DFT results

With r2SCAN, we obtain for C4HgMnN4Se4 (space group I-4, #82) an elastic stiffness C11 of 22.6 GPa, an elastic stiffness C12 of 7.6 GPa, an elastic stiffness C13 of 7.1 GPa, an elastic stiffness C33 of 6.8 GPa, an elastic stiffness C44 of 4.3 GPa and an elastic stiffness C66 of 2.2 GPa.